Relaxed structures from a DFT study of a Si vacancy near the interface of SiO2 on Si0.75Ge0.25(001) strained to Si

They can include metastable forms and reference structures, such as a clean host or a free molecule. Learned potentials proposed many of the starting structures, and made any amorphous part.

A periodic cell (Ge40H12O138Si225), relaxed in HSE06:
415
Lattice="10.8886 10.8886 0 -10.8886 10.8886 0 0.5327 0.1803 30.2467" pbc="T T T"
O -8.058 8.194 0.181
O 2.827 8.194 0.173
O -2.556 2.712 0.279
O -2.548 13.597 0.273
Si 1.67 7.099 0.609
Si 3.948 9.314 0.646
Si -6.477 15.01 0.64
Si 4.429 15.017 0.642
Si 1.675 17.987 0.616
Si 1.285 1.277 0.725
Si -6.939 9.316 0.651
Si 1.301 12.148 0.708
Si -3.418 7.378 0.777
Si -1.722 9.109 0.752
Si -3.625 12.452 0.774
Si 7.258 12.453 0.776
Si -3.421 18.259 0.789
Si -1.732 19.993 0.765
Si -1.444 3.783 0.861
Si -1.429 14.662 0.855
Si 2.831 5.423 1.861
Si 2.842 16.311 1.861
Si -2.564 5.526 1.992
Si -5.289 8.201 1.956
Si 0.106 8.207 1.978
Si 5.594 8.202 1.958
Si -8.06 10.922 1.982
Si 2.835 10.918 1.985
Si -2.553 16.404 1.99
Si 0.107 19.091 1.98
Si -2.576 10.849 2.102
Si 8.305 10.851 2.107
Si -5.2 13.654 2.053
Si 5.689 13.656 2.061
Si 0.067 2.62 2.188
Si 0.074 13.484 2.177
Si 1.518 4.078 3.325
Si -6.667 6.782 3.27
Si 4.213 6.783 3.269
Si -6.669 12.294 3.322
Si 4.22 12.296 3.325
Si 1.527 14.952 3.312
Si -3.888 4.15 3.406
Si -1.182 6.814 3.381
Si -9.406 9.55 3.352
Si -4.012 9.548 3.409
Si 1.481 9.552 3.354
Si 6.866 9.553 3.412
Si -3.883 15.032 3.402
Si -1.175 17.694 3.383
Si -1.256 12.169 3.521
Si 9.626 12.178 3.52
Si -8.003 8.173 4.662
Si -2.577 8.189 4.725
Si 2.88 8.176 4.666
Si 2.89 13.649 4.719
Si -8.001 13.651 4.714
Ge -5.342 16.341 4.743
Si -2.578 19.079 4.712
Si -2.57 2.762 4.783
Ge 0.15 5.422 4.756
Ge -5.341 5.454 4.755
Ge 0.14 10.826 4.85
Ge -5.362 10.912 4.774
Ge 5.519 10.92 4.784
Si -2.564 13.641 4.781
Ge 0.164 16.295 4.75
Ge 0.137 21.718 4.837
Ge 1.537 6.839 6.132
Si -6.709 9.505 6.129
Si 4.168 9.513 6.136
Ge -3.933 17.732 6.144
Ge 1.552 17.715 6.128
Si -1.217 4.074 6.17
Ge -3.932 6.842 6.161
Si -1.26 9.481 6.198
Ge -9.359 12.289 6.152
Ge -3.945 12.288 6.17
Ge 1.534 12.29 6.162
Ge 6.936 12.305 6.176
Si -1.205 14.949 6.167
Si -6.686 14.973 6.15
Si 4.204 14.972 6.159
Si -1.265 20.374 6.182
Si 0.134 2.748 7.546
Si -2.571 5.428 7.535
Si 2.872 5.451 7.53
Si -5.336 8.203 7.538
Si 0.127 8.16 7.547
Si 5.554 8.209 7.52
Si -8.015 10.876 7.515
Si 2.862 10.876 7.541
Si 8.306 10.894 7.536
Si -5.328 13.644 7.53
Si -2.562 16.32 7.505
Si 2.885 16.336 7.548
Si 0.13 19.048 7.515
Si -2.58 10.884 7.551
Si 0.141 13.629 7.565
Si 5.556 13.653 7.555
Si 1.521 4.082 8.889
Si -1.228 6.795 8.892
Si 4.199 6.846 8.88
Si -3.956 9.536 8.902
Si 1.498 9.519 8.896
Si 6.934 9.544 8.883
Si -6.69 12.278 8.857
Si -1.232 12.264 8.91
Si 4.195 12.279 8.877
Si 9.642 12.286 8.89
Si -3.916 14.961 8.861
Si 1.526 14.975 8.907
Si 6.956 14.97 8.91
Si -1.224 17.692 8.861
Si 4.21 17.724 8.915
Si 1.509 20.404 8.853
Si -2.592 8.151 10.236
Ge -5.317 16.319 10.211
Si -2.572 19.061 10.201
Ge 0.148 21.784 10.221
Ge 0.13 5.412 10.288
Si 2.87 8.202 10.285
Ge -5.344 10.932 10.264
Ge 0.117 10.864 10.3
Ge 5.546 10.918 10.269
Si -7.994 13.638 10.254
Si -2.564 13.649 10.274
Si 2.884 13.629 10.28
Si 8.302 13.627 10.302
Ge 0.134 16.338 10.28
Ge 5.572 16.326 10.302
Si 2.852 19.097 10.275
Si -1.28 9.464 11.646
Si 9.656 9.523 11.562
Ge -3.932 17.695 11.605
Si -1.241 4.067 11.704
Ge -3.917 6.821 11.718
Ge 1.534 6.803 11.694
Si -6.711 9.576 11.658
Si 4.196 9.571 11.683
Ge -9.346 12.273 11.65
Ge -3.959 12.324 11.688
Ge 1.536 12.266 11.692
Ge 6.899 12.294 11.731
Si -6.644 14.97 11.651
Si -1.218 14.981 11.683
Si 4.207 14.958 11.707
Ge 1.506 17.732 11.718
Si 0.154 2.721 13.026
Si 0.047 8.098 13.031
Si -5.349 8.242 12.997
Si 5.613 8.214 12.964
Si -2.654 10.818 12.975
Si 8.302 10.803 12.955
Si 0.143 13.633 13.044
Si -2.557 16.375 13.035
Si 0.07 19.143 13.03
Si -2.576 5.4 13.122
Si 2.966 5.438 13.058
Si -7.988 10.944 13.093
Si 2.862 10.884 13.129
Si -5.288 13.736 13.121
Si 2.891 16.329 13.087
Si 5.518 13.656 13.176
Si -1.277 12.182 14.226
Si 1.571 4.065 14.348
Si 7.197 9.251 14.329
Si 1.428 9.43 14.331
Si 9.63 12.185 14.254
Si 4.323 6.889 14.372
Si -4.009 9.528 14.412
Si 1.477 15.012 14.432
Si 4.235 17.796 14.374
Si -1.486 17.984 14.358
Si 1.463 20.478 14.377
Si -1.251 6.768 14.504
Si -6.621 12.338 14.457
Si 6.939 14.993 14.537
Si -3.875 15.093 14.494
Si 4.205 12.24 14.558
Si 0.007 10.771 15.58
Si 2.804 8.108 15.685
Si 10.825 10.779 15.694
Si 8.327 13.469 15.715
Si -2.504 13.558 15.657
Si 2.793 19.092 15.711
Si 2.996 2.883 15.818
Ge 0.183 5.331 15.803
Si -2.637 8.203 15.79
Ge 5.695 10.704 15.784
Ge 0.019 16.489 15.752
Ge -5.167 5.751 15.854
Ge 5.874 5.849 15.915
Ge -5.299 10.94 15.88
Si 2.996 13.858 15.962
O 1.016 11.829 16.313
O -1.064 20.455 16.273
Si -0.811 3.489 16.945
Si -0.846 14.598 16.928
O 2.149 2.029 16.967
Si 4.008 9.542 17.045
Si 4.198 4.566 17.062
Si 1.785 6.519 17.091
Si -6.912 9.638 17.091
Si -1.487 9.752 17.058
Si 7.207 11.96 17.148
Si -3.575 12.078 17.12
Si 4.119 15.538 17.098
Si 1.699 17.544 17.101
Si 0.583 1.597 17.217
Si 0.762 12.969 17.437
Ge -3.97 7.176 17.495
Si 8.793 9.309 17.509
O 2.291 13.527 17.461
O 2.982 5.527 17.619
Ge 7.136 7.434 17.636
H 3.13 10.586 17.643
O -2.518 10.917 17.607
O 2.884 16.516 17.594
H -7.853 10.558 17.785
O 8.144 10.78 17.821
H -1.164 3.838 18.339
O 6.62 12.923 18.329
O -5.929 14.782 18.329
H -1.353 14.911 18.275
O 1.08 7.19 18.394
O -0.913 8.943 18.363
O -4.043 12.939 18.425
O 4.924 14.965 18.398
O 0.996 18.201 18.42
Si -5.545 8.582 18.619
O 0.303 1.07 18.729
Si 5.314 8.567 18.68
O 0.226 12.21 18.76
O -1.175 19.748 18.777
O -3.384 4.444 19.099
O -1.316 6.389 19.141
Si -0.282 7.652 19.121
Si -4.595 14.301 19.098
Si 6.235 14.308 19.071
O -3.441 15.442 19.136
Si -2.893 5.989 19.349
Si -0.302 18.491 19.332
O -1.249 17.168 19.366
O -4.939 9.859 19.471
O 5.808 9.899 19.511
Si -2.874 16.938 19.468
O 4.707 7.534 19.804
O -6.145 7.557 19.759
Si 0.043 1.173 20.314
Si -0.001 12.165 20.353
O 0.116 8.139 20.608
O -5.058 13.989 20.596
O 5.821 13.962 20.58
O 9.347 12.018 20.715
O 0.688 2.559 20.812
O -1.579 12.111 20.755
O 0.218 18.962 20.789
O -3.128 6.282 20.942
O 0.664 10.783 20.899
O 0.666 13.501 20.93
Si -5.253 10.418 20.963
Si 5.604 10.401 21.034
O -10.167 10.74 20.981
O -6.258 11.677 21.002
O 4.627 11.673 21.146
O -3.155 17.21 21.053
O -7.641 13.865 21.23
O 3.25 13.874 21.255
Si -6.314 7.68 21.371
Si 4.528 7.656 21.413
Si -6.189 13.229 21.455
Si 4.703 13.248 21.493
O 1.552 4.941 21.628
Si 0.018 9.446 21.554
O 7.05 10.836 21.581
O -3.866 10.921 21.592
O 3.002 7.25 21.744
O 1.591 15.867 21.67
O 3.06 18.155 21.735
Si 0.075 20.314 21.674
Si 1.753 3.319 21.751
O -5.954 9.208 21.786
O 4.914 9.174 21.846
O -1.556 9.727 21.826
Si 8.603 11.114 21.848
Si 1.779 14.247 21.819
O 9.382 9.698 21.91
Si -2.308 11.158 21.853
O 5.483 6.65 22.228
O -5.33 6.696 22.179
Si -3.842 6.116 22.392
Si -3.909 16.993 22.467
Si 2.277 6.054 22.553
Si 2.34 16.977 22.575
O -3.886 4.568 22.876
O 0.767 9.166 22.948
O -3.93 15.432 22.908
O -5.695 13.4 22.986
O 5.207 13.472 23.012
O 0.804 20.09 23.09
O 1.47 2.775 23.243
O -2.152 11.832 23.303
O 8.721 11.858 23.27
O 1.531 13.717 23.32
O 3.413 5.237 23.361
O 3.488 16.158 23.367
O 1.27 6.692 23.635
O -3.129 6.971 23.57
O 1.362 17.606 23.685
O -3.248 17.848 23.671
Si -4.718 14.365 23.843
Si 6.216 14.419 23.846
H 1.89 3.193 23.998
Si 0.657 8.095 24.148
H 1.979 14.133 24.061
Si 0.651 18.949 24.22
O -0.892 18.607 24.443
O -0.871 7.831 24.523
Si -2.806 12.093 24.746
Si 8.088 12.105 24.725
O -3.712 13.429 24.684
O 7.208 13.461 24.68
Si 3.884 5.11 24.888
Si -2.293 7.24 24.93
O -5.606 15.208 24.9
O 5.358 15.282 24.913
Si 3.93 16.024 24.902
Si -2.316 18.115 24.962
O -3.7 10.799 25.175
O 7.187 10.814 25.159
O 1.413 8.663 25.438
O 2.704 4.223 25.56
O 4.054 6.566 25.55
O 2.76 15.104 25.556
O 4.043 17.475 25.584
O 1.283 19.463 25.595
O -2.124 5.836 25.735
O 9.322 12.338 25.742
O -1.577 12.352 25.76
O -2.152 16.723 25.784
O -2.968 8.353 25.902
O 7.984 8.397 25.924
O -5.469 8.845 25.982
O 5.459 8.817 25.952
H -8.108 10.569 26.045
H 2.851 10.63 26.102
Si -4.017 9.557 26.171
Si 6.889 9.569 26.161
O 0.756 2.681 26.413
O 0.762 13.593 26.397
Si 4.547 7.656 26.641
Si 2.156 9.453 26.634
Si -6.359 7.673 26.678
Si -8.776 9.43 26.684
Si -0.743 2.24 26.875
Si 2.025 3.567 26.865
Si -0.728 13.137 26.879
Si 2.036 14.472 26.854
O -1.532 3.624 27.207
Si -1.906 5.206 27.211
O -1.52 14.512 27.237
O -7.656 8.411 27.304
O 3.248 8.404 27.256
Si -1.911 16.089 27.252
O -7.761 13.518 27.574
O 3.119 13.533 27.59
O 1.079 9.948 27.741
O -3.966 10.187 27.669
O 6.909 10.204 27.657
O -5.579 15.039 27.666
O 5.304 15.052 27.666
O -5.502 6.844 27.785
O 5.393 6.828 27.757
O 1.621 15.687 27.82
O 1.1 20.88 27.814
O 1.622 4.769 27.852
O -0.695 6.035 27.927
O -3.281 5.394 28.03
O -5.52 12.342 28.003
O 5.361 12.353 28.003
O -0.706 16.929 27.962
O -0.527 12.077 28.094
O 10.32 12.079 28.103
O -3.282 16.261 28.079
Si -6.317 13.72 28.263
Si 4.568 13.733 28.267
Si -4.866 16.341 28.338
Si 6.032 16.35 28.334
Si -4.728 11.13 28.741
Si 6.152 11.139 28.737
Si 0.579 5.542 28.804
Si 0.151 10.766 28.782
Si 11.006 10.787 28.818
Si 0.587 16.431 28.807
O -0.949 9.754 29.421
O 9.915 9.751 29.432
O 1.391 6.737 29.525
O 1.401 17.622 29.532
H -3.162 7.312 29.592
O -5.77 10.207 29.566
O 5.113 10.211 29.562
H -3.169 18.202 29.603
O -3.656 11.835 29.714
O 7.223 11.842 29.714
O -6.486 14.035 29.844
O 4.41 14.046 29.848
O 0.01 4.489 29.875
O 0.041 15.359 29.874
O -5.126 16.267 29.941
O 5.801 16.258 29.942
H 2.372 2.383 29.983
H 2.388 13.284 29.996
O 1.001 11.23 30.07
O -9.967 11.267 30.129

A periodic cell (Ge40H12O138Si225, charge -1, net moment 1 μB), relaxed in HSE06:
415
Lattice="10.8886 10.8886 0 -10.8886 10.8886 0 0.5327 0.1803 30.2467" pbc="T T T"
O -8.06 8.195 0.177
O 2.827 8.193 0.169
O -2.555 2.709 0.276
O -2.551 13.598 0.27
Si 1.67 7.099 0.609
Si 3.949 9.313 0.645
Si -6.476 15.011 0.64
Si 4.427 15.017 0.644
Si 1.674 17.987 0.616
Si 1.286 1.277 0.724
Si -6.941 9.316 0.651
Si 1.301 12.15 0.71
Si -3.418 7.379 0.782
Si -1.723 9.111 0.756
Si -3.627 12.454 0.774
Si 7.258 12.451 0.776
Si -3.421 18.26 0.789
Si -1.731 19.993 0.766
Si -1.445 3.781 0.861
Si -1.432 14.663 0.855
Si 2.832 5.423 1.861
Si 2.84 16.311 1.862
Si -2.563 5.524 1.992
Si -5.292 8.203 1.957
Si 0.108 8.206 1.979
Si 5.594 8.202 1.958
Si -8.061 10.922 1.983
Si 2.835 10.918 1.985
Si -2.555 16.405 1.991
Si 0.106 19.09 1.981
Si -2.579 10.851 2.103
Si 8.304 10.85 2.108
Si -5.201 13.656 2.055
Si 5.689 13.655 2.061
Si 0.066 2.617 2.188
Si 0.07 13.486 2.177
Si 1.519 4.076 3.324
Si -6.67 6.783 3.272
Si 4.214 6.783 3.271
Si -6.671 12.296 3.324
Si 4.22 12.294 3.326
Si 1.523 14.953 3.314
Si -3.887 4.149 3.407
Si -1.179 6.81 3.381
Si -9.408 9.55 3.355
Si -4.018 9.552 3.41
Si 1.482 9.552 3.355
Si 6.866 9.553 3.414
Si -3.885 15.033 3.404
Si -1.177 17.695 3.386
Si -1.26 12.172 3.523
Si 9.625 12.176 3.523
Si -8.006 8.174 4.667
Si -2.579 8.189 4.717
Si 2.881 8.176 4.669
Si 2.889 13.649 4.718
Si -8.002 13.651 4.718
Ge -5.342 16.343 4.748
Si -2.579 19.079 4.717
Si -2.57 2.76 4.787
Ge 0.154 5.418 4.76
Ge -5.342 5.454 4.754
Ge 0.139 10.828 4.848
Ge -5.367 10.916 4.78
Ge 5.52 10.92 4.788
Si -2.567 13.645 4.785
Ge 0.162 16.296 4.755
Ge 0.135 21.717 4.842
Ge 1.541 6.837 6.136
Si -6.716 9.508 6.135
Si 4.169 9.512 6.14
Ge 1.547 17.719 6.134
Si -1.215 4.069 6.174
Ge -3.931 6.845 6.155
Si -1.264 9.479 6.19
Ge -9.361 12.289 6.157
Ge -3.949 12.295 6.176
Ge 1.533 12.291 6.161
Ge 6.937 12.302 6.181
Si -6.687 14.974 6.154
Si -1.209 14.952 6.173
Si 4.202 14.972 6.157
Ge -3.933 17.734 6.152
Si -1.266 20.374 6.19
Si -2.57 5.43 7.528
Si 2.879 5.453 7.541
Si -5.336 8.204 7.533
Si 0.122 8.159 7.539
Si 5.556 8.211 7.53
Si -8.024 10.876 7.527
Si -2.581 10.882 7.544
Si 2.861 10.877 7.539
Si 8.304 10.89 7.547
Si -5.328 13.653 7.542
Si -2.562 16.324 7.517
Si 2.884 16.335 7.547
Si 0.125 19.048 7.527
Si 0.132 2.74 7.557
Si 0.141 13.631 7.565
Si 5.554 13.653 7.553
Si 1.523 4.08 8.891
Si -1.228 6.794 8.888
Si 4.208 6.846 8.896
Si -3.956 9.536 8.898
Si 1.492 9.516 8.887
Si 6.934 9.543 8.899
Si -6.692 12.28 8.862
Si -1.236 12.261 8.902
Si 4.195 12.278 8.877
Si 9.642 12.276 8.907
Si -3.919 14.973 8.879
Si 1.523 14.978 8.908
Si 6.958 14.974 8.9
Si -1.228 17.695 8.879
Si 4.211 17.727 8.908
Si 1.496 20.406 8.872
Si -2.592 8.152 10.232
Si -2.575 19.062 10.226
Ge 0.129 5.413 10.286
Si 2.864 8.211 10.279
Ge -5.341 10.932 10.264
Ge 0.115 10.862 10.29
Ge 5.541 10.923 10.277
Si -7.994 13.64 10.261
Si -2.559 13.646 10.271
Si 2.883 13.63 10.275
Si 8.294 13.632 10.297
Ge -5.296 16.344 10.251
Ge 0.137 16.337 10.29
Ge 5.575 16.329 10.29
Si 2.853 19.091 10.273
Ge 0.123 21.762 10.263
Si -1.279 9.465 11.641
Si 9.627 9.506 11.628
Si -1.242 4.065 11.698
Ge -3.917 6.82 11.712
Ge 1.536 6.804 11.687
Si -6.71 9.574 11.651
Si 4.187 9.568 11.684
Ge -9.35 12.271 11.653
Ge -3.957 12.325 11.687
Ge 1.532 12.261 11.681
Ge 6.904 12.301 11.731
Si -6.641 14.975 11.657
Si -1.224 14.974 11.683
Si 4.211 14.964 11.695
Ge -3.915 17.721 11.673
Ge 1.505 17.744 11.723
Si 0.145 2.716 13.027
Si 0.049 8.099 13.024
Si -5.348 8.241 12.992
Si 5.615 8.275 12.999
Si -2.649 10.82 12.974
Si 8.234 10.794 12.997
Si 0.151 13.63 13.035
Si -2.575 5.4 13.115
Si 2.967 5.447 13.06
Si -7.989 10.937 13.089
Si 2.858 10.896 13.124
Si -5.283 13.737 13.124
Si 2.898 16.328 13.072
Si -2.504 16.38 13.065
Si 0.051 19.088 13.071
Si 5.51 13.664 13.165
Si -1.27 12.184 14.225
Si 9.613 12.178 14.245
Si 1.568 4.066 14.34
Si 1.431 9.429 14.323
Si 4.324 6.908 14.364
Si -4.007 9.528 14.407
Si 1.517 14.982 14.421
Si 4.236 17.795 14.368
Si 1.46 20.465 14.363
Si -1.249 6.768 14.495
Si 7.105 9.326 14.452
Si -6.622 12.334 14.451
Si 6.94 14.992 14.526
Si -3.86 15.096 14.485
Si -1.422 17.902 14.478
Si 4.168 12.285 14.56
Si 0.011 10.765 15.574
Si 2.807 8.116 15.69
Si 10.835 10.785 15.677
Si 8.319 13.466 15.711
Si -2.5 13.557 15.659
Ge 0.093 16.417 15.726
Si 2.787 19.084 15.706
Si 2.998 2.888 15.809
Ge 0.183 5.332 15.798
Ge -5.163 5.748 15.843
Si -2.634 8.202 15.784
Ge 5.605 10.785 15.775
Ge 5.88 5.856 15.896
Ge -5.299 10.937 15.875
Si 2.997 13.869 15.95
O 1.033 11.804 16.316
O -1.015 20.458 16.285
Si -0.818 3.492 16.936
Si -0.823 14.575 16.923
O 2.152 2.045 16.969
Si 4.205 4.573 17.043
Si 1.788 6.521 17.083
Si -6.912 9.63 17.082
Si 3.981 9.569 17.061
Si -1.484 9.749 17.052
Si 7.174 11.961 17.134
Si -3.571 12.073 17.113
Si 4.129 15.538 17.096
Si 1.711 17.515 17.093
Si 0.585 1.606 17.199
Si 0.774 12.949 17.433
Ge -3.967 7.172 17.487
Si 8.78 9.293 17.458
O 2.295 13.526 17.452
O 2.985 5.526 17.608
Ge 7.135 7.428 17.601
O -2.518 10.91 17.607
O 2.923 16.532 17.624
H 3.058 10.532 17.722
H -7.847 10.553 17.782
O 8.11 10.757 17.765
H -1.157 3.844 18.332
O -5.929 14.78 18.313
H -1.326 14.907 18.269
O 1.084 7.181 18.395
O -0.908 8.941 18.361
O -4.048 12.928 18.422
O 6.656 12.916 18.358
O 4.944 14.952 18.385
O 0.98 18.192 18.391
Si -5.543 8.577 18.609
O 0.297 1.079 18.714
Si 5.321 8.568 18.657
O 0.255 12.187 18.765
O -1.209 19.737 18.754
O -3.375 4.448 19.112
O -1.313 6.392 19.148
Si -0.276 7.651 19.117
Si -4.596 14.297 19.083
Si 6.249 14.304 19.073
O -3.438 15.43 19.128
Si -2.891 5.994 19.347
Si -0.32 18.488 19.298
Si -2.884 16.937 19.446
O -1.257 17.159 19.353
O -4.935 9.853 19.467
O 5.82 9.893 19.505
O 4.713 7.537 19.792
O -6.14 7.555 19.757
Si 0.036 1.174 20.296
Si 0.007 12.157 20.351
O 0.123 8.139 20.607
O -5.065 13.99 20.584
O 5.82 13.974 20.583
O 9.342 12.019 20.705
O -1.574 12.1 20.746
O 0.681 2.556 20.808
O 0.209 18.963 20.756
O -3.129 6.292 20.943
O 0.67 10.783 20.917
O 0.66 13.499 20.934
Si -5.25 10.414 20.955
Si 5.605 10.401 21.02
O -10.175 10.74 20.962
O -6.256 11.673 20.997
O -3.159 17.202 21.039
O 4.629 11.675 21.132
O -7.645 13.856 21.227
O 3.247 13.871 21.255
Si -6.312 7.679 21.365
Si 4.532 7.659 21.397
Si -6.189 13.226 21.443
Si 4.703 13.248 21.485
O 1.554 4.938 21.622
Si 0.021 9.441 21.556
O 7.045 10.84 21.584
O -3.864 10.916 21.588
Si 0.068 20.309 21.644
Si 1.749 3.314 21.743
O 3.006 7.247 21.734
O 1.59 15.865 21.666
O 3.06 18.154 21.733
O -5.953 9.207 21.784
O 4.909 9.178 21.837
O -1.554 9.721 21.827
Si 8.601 11.112 21.837
Si -2.306 11.152 21.845
Si 1.776 14.245 21.816
O 9.377 9.695 21.896
O -5.334 6.695 22.182
O 5.484 6.657 22.224
Si -3.844 6.118 22.388
Si 2.283 6.051 22.543
Si -3.908 16.994 22.452
Si 2.34 16.976 22.568
O -3.886 4.569 22.874
O -3.934 15.434 22.903
O 0.765 9.159 22.952
O -5.695 13.399 22.976
O 5.204 13.469 23.008
O 0.799 20.082 23.061
O 1.465 2.776 23.238
O -2.15 11.829 23.296
O 8.725 11.852 23.263
O 1.529 13.721 23.32
O 3.418 5.235 23.354
O 3.486 16.156 23.365
O 1.276 6.685 23.63
O -3.134 6.97 23.572
O 1.361 17.605 23.68
O -3.24 17.846 23.658
Si -4.72 14.364 23.834
Si 6.215 14.416 23.838
H 1.889 3.196 23.99
Si 0.658 8.084 24.147
H 1.982 14.137 24.058
Si 0.652 18.954 24.202
O -0.888 18.614 24.446
O -0.869 7.815 24.523
Si -2.804 12.093 24.737
Si 8.09 12.103 24.716
O -3.712 13.428 24.674
O 7.21 13.459 24.671
Si 3.885 5.108 24.881
Si -2.296 7.236 24.93
O -5.608 15.2 24.896
O 5.358 15.278 24.909
Si 3.932 16.022 24.898
Si -2.314 18.115 24.952
O -3.698 10.8 25.173
O 7.189 10.814 25.155
O 1.41 8.651 25.441
O 4.058 6.564 25.545
O 2.702 4.227 25.555
O 2.762 15.106 25.557
O 4.048 17.473 25.579
O 1.295 19.481 25.569
O -2.132 5.833 25.737
O 9.322 12.34 25.735
O -1.576 12.355 25.752
O -2.15 16.724 25.778
O -2.964 8.355 25.901
O 7.98 8.394 25.917
O 5.457 8.819 25.95
O -5.466 8.845 25.98
H -8.099 10.578 26.053
H 2.845 10.622 26.097
Si -4.015 9.558 26.169
Si 6.889 9.569 26.156
O 0.755 2.683 26.411
O 0.764 13.592 26.395
Si 4.548 7.654 26.637
Si 2.153 9.446 26.633
Si -6.358 7.672 26.674
Si -8.773 9.434 26.675
Si -0.744 2.239 26.87
Si 2.025 3.57 26.861
Si -0.728 13.136 26.873
Si 2.037 14.472 26.853
O -1.535 3.621 27.206
Si -1.908 5.203 27.212
O -1.518 14.512 27.23
Si -1.909 16.09 27.245
O -7.658 8.409 27.295
O 3.249 8.4 27.254
O -7.76 13.522 27.569
O 3.12 13.531 27.589
O 1.077 9.944 27.739
O -3.966 10.189 27.667
O 6.91 10.204 27.653
O -5.575 15.038 27.662
O 5.303 15.052 27.665
O 1.621 4.77 27.849
O -5.503 6.843 27.782
O 5.395 6.827 27.753
O 1.622 15.685 27.822
O 1.094 20.874 27.802
O -0.697 6.033 27.926
O -3.283 5.392 28.033
O -5.522 12.341 28
O 5.362 12.352 28.002
O -0.702 16.929 27.954
O -0.529 12.073 28.086
O 10.319 12.075 28.096
O -3.28 16.262 28.073
Si -6.317 13.721 28.26
Si 4.569 13.732 28.268
Si -4.863 16.34 28.335
Si 6.03 16.349 28.335
Si -4.729 11.131 28.74
Si 6.153 11.137 28.736
Si 0.578 5.54 28.804
Si 0.15 10.765 28.781
Si 11.007 10.784 28.812
Si 0.587 16.43 28.807
O -0.948 9.755 29.423
O 9.918 9.751 29.431
O 1.39 6.736 29.525
O 1.4 17.622 29.53
H -3.162 7.315 29.595
O -5.771 10.206 29.563
O 5.114 10.208 29.559
H -3.168 18.202 29.602
O -3.659 11.838 29.711
O 7.224 11.84 29.711
O -6.485 14.038 29.84
O 4.411 14.046 29.847
O 0.009 4.485 29.872
O 0.036 15.36 29.87
O -5.124 16.266 29.937
O 5.796 16.259 29.941
H 2.374 2.388 29.988
H 2.388 13.288 30.001
O 1.004 11.236 30.063
O -9.957 11.267 30.115
